| Formula | System | Theory | Remark | Thermochemical threshold at 0 K [eV] |
|---|---|---|---|---|
| the gas-phase dissociative ionization e⁻ + AlMe(SH) → AlMe + SH⁺ + 2 e⁻ | - | r2SCAN-D4//ωB97X-D3(BJ) | not checked against measurements | 13.22 |
| the gas-phase dissociative ionization e⁻ + CrI2 → CrI + I⁺ + 2 e⁻ | - | ωB97M-V//ωB97X-D3(BJ) | not checked against measurements; includes a large, rough spin-orbit shift | 12.65 |
| dissociative electron attachment to gas-phase CClBr2 yielding CClBr⁻ + Br | - | B2GP-PLYP-D3(BJ)//ωB97X-D3(BJ) | not checked against measurements | 0.51 |
| the gas-phase ion-pair formation e⁻ + Cr(acac) → Cr⁺ + acac⁻ + e⁻ | acac: acetylacetonato | r2SCAN-D4//ωB97X-D3(BJ) | not checked against measurements | 8.01 |
| gas-phase ion-pair formation e⁻ + InMe2(NH3) → InMe2⁻ + NH3⁺ + e⁻ | - | ωB97M-V//ωB97X-D3(BJ) | not checked against measurements | 9.39 |
| gas-phase ion-pair formation e⁻ + Se(NEtMe)(OH) → Se(NEtMe)⁺ + OH⁻ + e⁻ | - | ωB97M-V//ωB97X-D3(BJ) | not checked against measurements | 8.49 |
| the gas-phase dissociative ionization e⁻ + SnH2(NH2)2 → SnH2(NH2) + NH2⁺ + 2 e⁻ | - | B2GP-PLYP-D3(BJ)//ωB97X-D3(BJ) | not checked against measurements | 14.19 |
| gas-phase dissociative electron attachment e⁻ + SnH3(tBu) → SnH3⁻ + tBu | - | B2GP-PLYP-D3(BJ)//ωB97X-D3(BJ) | not checked against measurements | 0.72 |
| gas-phase dissociative attachment (e + H2SO4 → OH + SO2(OH)⁻) | parent molecule: sulfuric acid | CCSD(T)//ωB97X-D3(BJ) | not checked against measurements | 0.61 |
| dissociation of an isolated RuO2I2 molecule into RuOI2 and O⁻ upon capture of a free electron | - | PBE0-D3(BJ)//ωB97X-D3(BJ) | not checked against measurements; a ground state's spin is unsure | 2.60 |
| gas-phase ion-pair formation e⁻ + tBuNHNH2 → NHtBu⁺ (rearranged) + NH2⁻ + e⁻ | parent molecule: tert-butylhydrazine | CCSD(T)//ωB97X-D3(BJ) | not checked against measurements | 6.99 |
| the gas-phase dissociative electron attachment e⁻ + CuFCl → CuF⁻ + Cl | - | PBE0-D3(BJ)//ωB97X-D3(BJ) | not checked against measurements | 1.70 |
| the gas-phase dissociative electron attachment e⁻ + HfHF3 → HfF3 + H⁻ | - | B2GP-PLYP-D3(BJ)//ωB97X-D3(BJ) | not checked against measurements | 2.81 |
| gas-phase dissociative ionization e⁻ + n-C4H10 → CH3CHCH2CH3⁺ + H + 2 e⁻ | parent molecule: butane | PBE0-D3(BJ)//ωB97X-D3(BJ) | - | 11.17 |
| dissociative ionization of gaseous CF3 into CF2 + F⁺ + 2 e⁻ by electron impact | - | ωB97M-V//ωB97X-D3(BJ) | not checked against measurements | 20.96 |
| gas-phase reaction e + InH2(OH2) → H2O⁺ + InH2 + 2e | - | PBE0-D3(BJ)//ωB97X-D3(BJ) | not checked against measurements | 12.74 |
| the gas-phase dissociative ionization e⁻ + InMe2(OPh) → InMe(OPh)⁺ + CH3 + 2 e⁻ | - | r2SCAN-D4//ωB97X-D3(BJ) | not checked against measurements | 9.10 |
| gas-phase dissociative electron attachment e⁻ + BH(NMe2) → BH⁻ + NMe2 | - | r2SCAN-D4//ωB97X-D3(BJ) | not checked against measurements | 4.42 |
| dissociative ionization of gaseous HfOBr2 into HfOBr + Br⁺ + 2 e⁻ by electron impact | - | ωB97M-V//ωB97X-D3(BJ) | not checked against measurements | 16.04 |
| gas-phase dissociative ionization e⁻ + GeF4(py) → GeF4⁺ + pyridine + 2 e⁻ | py: pyridine | PBE0-D3(BJ)//ωB97X-D3(BJ) | not checked against measurements | 15.32 |
| gas-phase dissociative electron attachment e⁻ + MnMe(CO)4 → Mn(CO)4⁻ + CH3 | - | r2SCAN-D4//ωB97X-D3(BJ) | not checked against measurements | -0.46 |
| the gas-phase dissociative electron attachment e⁻ + In(NCO) → In + NCO⁻ | - | PBE0-D3(BJ)//ωB97X-D3(BJ) | not checked against measurements | 0.71 |
| the gas-phase dissociative electron attachment e⁻ + SnMe3(NC4H8) → SnMe2(NC4H8)⁻ + CH3 | ligand: pyrrolidino | B2GP-PLYP-D3(BJ)//ωB97X-D3(BJ) | not checked against measurements | 1.05 |
| gas-phase dissociative ionization e⁻ + HfI(NMe2)2 → HfI(NMe2)⁺ + NMe2 + 2 e⁻ | - | B2GP-PLYP-D3(BJ)//ωB97X-D3(BJ) | not checked against measurements | 10.37 |
| the gas-phase ion-pair formation e⁻ + c-C4HF7 → c-C4F7⁺ + H⁻ + e⁻ | parent molecule: heptafluorocyclobutane | B2GP-PLYP-D3(BJ)//ωB97X-D3(BJ) | not checked against measurements | 13.81 |
| electron-impact fragmentation of GaCl2(AsH3) gas into the anion GaCl2⁻ and the cation AsH3⁺ | - | B2GP-PLYP-D3(BJ)//ωB97X-D3(BJ) | not checked against measurements | 7.03 |
| gas-phase dissociative ionization e⁻ + AlH3(thf) → AlH2(thf) + H⁺ + 2 e⁻ | thf: tetrahydrofuran | PBE0-D3(BJ)//ωB97X-D3(BJ) | not checked against measurements | 17.12 |
| the gas-phase dissociative electron attachment e⁻ + InF2 → InF⁻ + F | - | r2SCAN-D4//ωB97X-D3(BJ) | not checked against measurements | 2.42 |
| gas-phase reaction e + Ru(OH)3 → OH⁺ + Ru(OH)2 + 2e | - | CCSD(T)//ωB97X-D3(BJ) | not checked against measurements; a large triples correction | 15.94 |
| gas-phase dissociative electron attachment e⁻ + MoCl3(OtBu) → MoCl2(OtBu)⁻ + Cl | - | ωB97M-V//ωB97X-D3(BJ) | not checked against measurements | 1.68 |
| gas-phase ion-pair formation e⁻ + SnMe2(vinyl) → SnMe(vinyl)⁺ + CH3⁻ + e⁻ | - | r2SCAN-D4//ωB97X-D3(BJ) | not checked against measurements | 9.24 |
| the gas-phase dissociative electron attachment e⁻ + ReO2F → ReOF + O⁻ | - | CCSD(T)//ωB97X-D3(BJ) | not checked against measurements; some of this molecule's thresholds have a large triples correction | 5.57 |